Calculated properties

When trigonal InGaSbAs₃ (P3m1) (on the lattice of InGaAlAs3) is calculated with r2SCAN+D3(BJ), the electronic DOS in a window of about ±0.2 eV centered on the Fermi energy is 0.436 states/eV per atom.
When orthorhombic Pt₂AgZn (Pmmm) (+2% biaxial strain in the (100) plane) is calculated with DFT-PBEsol, the electronic DOS in a window of about ±0.2 eV centered on the Fermi energy is 0.365 states/eV per atom, the average Fermi velocity is 7.632 10⁵ m/s and the mean biaxial stress (tension positive) is 5.398 GPa.
We ran DFT-PBE on hexagonal AgAu₄Al (P-6m2) (on the lattice of AgAu4In) and found that its electronic DOS in a window of about ±0.2 eV centered on the Fermi energy is 0.315 states/eV per atom.
When orthorhombic PtCoGeSi (Pmn2₁) is calculated with DFT (r2SCAN), the electronic DOS in a window of about ±0.2 eV centered on the Fermi energy is 0.218 states/eV per atom.
We ran MS2 on orthorhombic NbW₃C₂N₂ (Pmm2) and found that its electronic DOS in a window of about ±0.2 eV centered on the Fermi energy is 0.229 states/eV per atom.
We ran DFT (LDA) on rhombohedral Nb₂CN (R-3m) (+0.5% biaxial strain in the (10-10) plane) and found that its electronic DOS in a window of about ±0.2 eV centered on the Fermi energy is 0.318 states/eV per atom and its average Fermi velocity is 7.308 10⁵ m/s.
We ran DFT-PBE on tetragonal Re₂Si (I4/mmm) and found that its electronic DOS in a window of about ±0.2 eV centered on the Fermi energy is 0.409 states/eV per atom and its average Fermi velocity is 6.489 10⁵ m/s.
We ran DFT-PBEsol on orthorhombic TiNbSi₂ (Pmm2) and found that its electronic DOS in a window of about ±0.2 eV centered on the Fermi energy is 0.584 states/eV per atom.
When monoclinic HfTiN₂ (C2/m) (+1.6% biaxial strain in the (001) plane) is calculated with DFT-PBE, the electronic DOS in a window of about ±0.2 eV centered on the Fermi energy is 0.440 states/eV per atom, the strain energy per atom is 8.848 meV per atom and the mean biaxial stress (tension positive) is 8.018 GPa.
We ran PBEsol+U on orthorhombic RuVO₄ (Cmmm) and found that its electronic DOS in a window of about ±0.2 eV centered on the Fermi energy is 0.565 states/eV per atom.
When Nb3Au (Pm-3n) (+3% uniaxial strain along [110]) is calculated with DFT-PBEsol, the electronic DOS in a window of about ±0.2 eV centered on the Fermi energy is 1.401 states/eV per atom, the strain energy per atom is 6.487 meV per atom and the applied uniaxial stress (σ > 0 for tension) is 4.505 GPa.
When trigonal HfMo₂N₃ (P-3m1) is calculated with DFT (r2SCAN), the electronic DOS in a window of about ±0.2 eV centered on the Fermi energy is 0.490 states/eV per atom.
When orthorhombic Lu₂Zr₃Al₃ (Amm2) is calculated with LDA+SOC, the electronic DOS in a window of about ±0.2 eV centered on the Fermi energy is 0.838 states/eV per atom.
When NaCl-type zirconium monosulfide is calculated with DFT-PBE, the electronic DOS in a window of about ±0.2 eV centered on the Fermi energy is 0.714 states/eV per atom and the average Fermi velocity is 7.693 10⁵ m/s.
We ran DFT-PBE on cubic BaAg₄La (F-43m) (on the lattice of BaMg4La) and found that its electronic DOS in a window of about ±0.2 eV centered on the Fermi energy is 0.906 states/eV per atom.
When tetragonal ZrCrN₂ (P4/mmm) is calculated with DFT (LDA), the electronic DOS in a window of about ±0.2 eV centered on the Fermi energy is 0.392 states/eV per atom, the average Fermi velocity is 5.340 10⁵ m/s, the spin polarisation near the Fermi level is 10.26 % and the highest spin moment of any atom is 2.491 μ_B.
We ran DFT (r2SCAN) on cubic Ba₂NiWSe₆ (Fm-3m) and found that its electronic DOS in a window of about ±0.2 eV centered on the Fermi energy is 0.601 states/eV per atom.
We ran LAK on HfAuGe (P-62m) (at 2 GPa) and found that its electronic DOS in a window of about ±0.2 eV centered on the Fermi energy is 0.610 states/eV per atom.
We ran DFT-PBE on orthorhombic Hf₂ZrVN₄ (Pmm2) (on the lattice of Hf2ZrTiN4) and found that its electronic DOS in a window of about ±0.2 eV centered on the Fermi energy is 0.464 states/eV per atom.
We ran DFT-PBE on Li2MnCoAs2 (P-4m2) (-2.4% biaxial strain in the (001) plane) and found that its electronic DOS in a window of about ±0.2 eV centered on the Fermi energy is 0.554 states/eV per atom, its spin polarisation near the Fermi level is 3.34 %, its highest spin moment of any atom is 2.497 μ_B, its strain energy per atom is 4.883 meV per atom and its mean biaxial stress (tension positive) is -2.217 GPa.
When B2 TiCo (Pm-3m) is calculated with vdW-DF-cx, the electronic DOS in a window of about ±0.2 eV centered on the Fermi energy is 1.154 states/eV per atom, the average Fermi velocity is 3.227 10⁵ m/s, the spin polarisation near the Fermi level is 8.54 % and the highest spin moment of any atom is 0.677 μ_B.
When cubic strontium metaplumbate (Pm-3m) is calculated with DFT-PBE, the electronic DOS in a window of about ±0.2 eV centered on the Fermi energy is 0.128 states/eV per atom and the ΔE relative to Cmcm is 119.9 meV per atom.
When tetragonal TiNiCu (I4mm) (+2% uniaxial strain along [110], other dimensions held) is calculated with DFT (LDA), the electronic DOS in a window of about ±0.2 eV centered on the Fermi energy is 0.483 states/eV per atom, the average Fermi velocity is 3.514 10⁵ m/s, the strain energy per atom is 5.006 meV per atom and the applied uniaxial stress (σ > 0 for tension) is 6.699 GPa.
When tetragonal TaTiNb₂Cu₄ (P4mm) (at 4 GPa) is calculated with DFT-PBEsol, the electronic DOS in a window of about ±0.2 eV centered on the Fermi energy is 0.774 states/eV per atom.
When rock-salt ScN (Fm-3m) (at 5 GPa) is calculated with DFT (LDA), the electronic DOS in a window of about ±0.2 eV centered on the Fermi energy is 0.036 states/eV per atom.
When YRe2SiC (Cmcm) (+0.75% uniaxial strain along [100]) is calculated with DFT-PBEsol, the electronic DOS in a window of about ±0.2 eV centered on the Fermi energy is 0.431 states/eV per atom, the strain energy per atom is 0.332 meV per atom and the applied uniaxial stress (σ > 0 for tension) is 1.387 GPa.
When B1 lanthanum monotelluride is calculated with AM05, the electronic DOS in a window of about ±0.2 eV centered on the Fermi energy is 0.702 states/eV per atom and the average Fermi velocity is 6.284 10⁵ m/s.
We ran DFT (r2SCAN) on tetrataenite (NiFe) (-1% biaxial strain in the (001) plane) and found that its electronic DOS in a window of about ±0.2 eV centered on the Fermi energy is 0.546 states/eV per atom, its average Fermi velocity is 5.439 10⁵ m/s, its spin polarisation near the Fermi level is -49.31 % and its highest spin moment of any atom is 2.819 μ_B. In the lab, unstrained Fe0.5Ni0.5 (alloy, Fm-3m) shows an ordered moment of 2.6 μB (for Fe, neutron diffraction and magnetometry).
When Ga3AlN3Sb (P3m1) (+2% biaxial strain in the (0001) plane) is calculated with rev-vdW-DF2, the electronic DOS in a window of about ±0.2 eV centered on the Fermi energy is 0.124 states/eV per atom, the strain energy per atom is 10.61 meV per atom and the mean biaxial stress (tension positive) is 5.433 GPa.
We ran DFT (r2SCAN) on WC-type molybdenum monophosphide (+1.6% uniaxial strain along [11-20]) and found that its electronic DOS in a window of about ±0.2 eV centered on the Fermi energy is 0.395 states/eV per atom and its average Fermi velocity is 6.152 10⁵ m/s.
When trigonal LiGaSSe (P3m1) is calculated with PBE+D4, the electronic DOS in a window of about ±0.2 eV centered on the Fermi energy is 0.186 states/eV per atom.
When InPtAgGa (F-43m) is calculated with DFT-PBEsol (remark: doubtful), the electronic DOS in a window of about ±0.2 eV centered on the Fermi energy is 0.278 states/eV per atom.